First-principles data

Cs2AgTaS4 (No. 70), electrons in the conduction band; HSE06 + spin-orbit coupling; Seebeck coefficient at 600 K and a carrier concentration of 1e+18 cm⁻³ -702 μV/K; Seebeck coefficient at 600 K and a carrier concentration of 1e+19 cm⁻³ -504 μV/K; Seebeck coefficient at 600 K and a carrier concentration of 1e+20 cm⁻³ -308 μV/K; Seebeck coefficient at 600 K and a carrier concentration of 1e+21 cm⁻³ -122 μV/K
Li2CdSn (No. 216), electrons in the conduction band; HSE06 + spin-orbit coupling; Seebeck coefficient at 600 K and a carrier concentration of 1e+18 cm⁻³ 31 μV/K; Seebeck coefficient at 600 K and a carrier concentration of 1e+19 cm⁻³ 28 μV/K; Seebeck coefficient at 600 K and a carrier concentration of 1e+20 cm⁻³ -2 μV/K; Seebeck coefficient at 600 K and a carrier concentration of 1e+21 cm⁻³ -93 μV/K
AlSiO3 (No. 162), electrons in the conduction band; r²SCAN + spin-orbit coupling; Seebeck coefficient at 600 K and a carrier concentration of 1e+18 cm⁻³ -852 μV/K; Seebeck coefficient at 600 K and a carrier concentration of 1e+19 cm⁻³ -654 μV/K; Seebeck coefficient at 600 K and a carrier concentration of 1e+20 cm⁻³ -456 μV/K; Seebeck coefficient at 600 K and a carrier concentration of 1e+21 cm⁻³ -260 μV/K
Sr(OH)I (Pnma), holes; r²SCAN + spin-orbit coupling; Seebeck coefficient at 600 K and a carrier concentration of 1e+18 cm⁻³ 738 μV/K; Seebeck coefficient at 600 K and a carrier concentration of 1e+19 cm⁻³ 540 μV/K; Seebeck coefficient at 600 K and a carrier concentration of 1e+20 cm⁻³ 343 μV/K; Seebeck coefficient at 600 K and a carrier concentration of 1e+21 cm⁻³ 154 μV/K
HfZrTiNi2Pd2As4 (No. 6), electrons in the conduction band; r²SCAN + spin-orbit coupling (remark: The undoped crystal's own electrons and holes change the coefficient by 10 μV/K or more up to 10²⁰ per cm³ at 300 K, up to 10²¹ at 600 K and up to 10²¹ at 900 K, and the second set's often at heavier doping and lower temperature too. Those values hang on the overlap, and on giving electrons and holes the same relaxation time. r2SCAN can close a real gap. HSE06 gives these bands no gap); Seebeck coefficient at 600 K and a carrier concentration of 1e+18 cm⁻³ -4 μV/K; Seebeck coefficient at 600 K and a carrier concentration of 1e+19 cm⁻³ -5 μV/K; Seebeck coefficient at 600 K and a carrier concentration of 1e+20 cm⁻³ -14 μV/K; Seebeck coefficient at 600 K and a carrier concentration of 1e+21 cm⁻³ -72 μV/K
Y3O3S (No. 148), electrons in the conduction band; HSE06 + spin-orbit coupling; Seebeck coefficient at 600 K and a carrier concentration of 1e+18 cm⁻³ -582 μV/K; Seebeck coefficient at 600 K and a carrier concentration of 1e+19 cm⁻³ -386 μV/K; Seebeck coefficient at 600 K and a carrier concentration of 1e+20 cm⁻³ -202 μV/K; Seebeck coefficient at 600 K and a carrier concentration of 1e+21 cm⁻³ -59 μV/K
Ba3B6O11F2 (No. 4), free holes; r²SCAN + spin-orbit coupling (remark: The holes are so heavy that they may hop rather than move in bands, which the calculation assumes); Seebeck coefficient at 600 K and a carrier concentration of 1e+18 cm⁻³ 762 μV/K; Seebeck coefficient at 600 K and a carrier concentration of 1e+19 cm⁻³ 564 μV/K; Seebeck coefficient at 600 K and a carrier concentration of 1e+20 cm⁻³ 365 μV/K; Seebeck coefficient at 600 K and a carrier concentration of 1e+21 cm⁻³ 158 μV/K
LuB2C2 (No. 127), free holes; HSE06 + spin-orbit coupling; Seebeck coefficient at 600 K and a carrier concentration of 1e+18 cm⁻³ -8 μV/K; Seebeck coefficient at 600 K and a carrier concentration of 1e+19 cm⁻³ -8 μV/K; Seebeck coefficient at 600 K and a carrier concentration of 1e+20 cm⁻³ -7 μV/K; Seebeck coefficient at 600 K and a carrier concentration of 1e+21 cm⁻³ -7 μV/K
ordered Hf0.5Ti0.5S2 (No. 12), free holes; r²SCAN + spin-orbit coupling (remark: The undoped crystal's own electrons and holes change the coefficient by 10 μV/K or more up to 10¹⁸ per cm³ at 600 K and up to 10¹⁹ at 900 K, and the second set's often at heavier doping and lower temperature too. Those values hang on the gap, and on giving electrons and holes the same relaxation time. r2SCAN usually makes a gap too narrow. HSE06 gives these bands a gap of 1.09 eV); Seebeck coefficient at 600 K and a carrier concentration of 1e+18 cm⁻³ 329 μV/K; Seebeck coefficient at 600 K and a carrier concentration of 1e+19 cm⁻³ 452 μV/K; Seebeck coefficient at 600 K and a carrier concentration of 1e+20 cm⁻³ 266 μV/K; Seebeck coefficient at 600 K and a carrier concentration of 1e+21 cm⁻³ 99 μV/K
BaMg(SeO4)2 (No. 148), electrons in the conduction band; r²SCAN + spin-orbit coupling; Seebeck coefficient at 600 K and a carrier concentration of 1e+18 cm⁻³ -509 μV/K; Seebeck coefficient at 600 K and a carrier concentration of 1e+19 cm⁻³ -313 μV/K; Seebeck coefficient at 600 K and a carrier concentration of 1e+20 cm⁻³ -136 μV/K
BaAgF5 (No. 2), electrons in the conduction band; r²SCAN + spin-orbit coupling (remark: The undoped crystal's own electrons and holes change the coefficient by 10 μV/K or more up to 10¹⁹ per cm³ at 900 K, and the second set's often at heavier doping and lower temperature too. Those values hang on the gap, and on giving electrons and holes the same relaxation time. r2SCAN usually makes a gap too narrow. HSE06 gives these bands a gap of 2.98 eV; The electrons are so heavy that they may hop rather than move in bands, which the calculation assumes); Seebeck coefficient at 600 K and a carrier concentration of 1e+18 cm⁻³ -825 μV/K; Seebeck coefficient at 600 K and a carrier concentration of 1e+19 cm⁻³ -626 μV/K; Seebeck coefficient at 600 K and a carrier concentration of 1e+20 cm⁻³ -428 μV/K; Seebeck coefficient at 600 K and a carrier concentration of 1e+21 cm⁻³ -227 μV/K
ordered Mg2.5Zn0.5N2 (No. 59), electrons in the conduction band; HSE06 + spin-orbit coupling; Seebeck coefficient at 600 K and a carrier concentration of 1e+18 cm⁻³ -377 μV/K; Seebeck coefficient at 600 K and a carrier concentration of 1e+19 cm⁻³ -189 μV/K; Seebeck coefficient at 600 K and a carrier concentration of 1e+20 cm⁻³ -60 μV/K